First-principles data

1. Ba1 O6 Sr1 Ti2 [Imm2, No. 44]: PBE+U calculated band gap 2.34 eV [measured: Ba0.5Sr0.5TiO3 (alloy, Pm-3m): optical gap 3.96 eV (film)]
2. D03 Cu₃Al: SevenNet-0 (machine-learned potential) volume 12.4 Å³/atom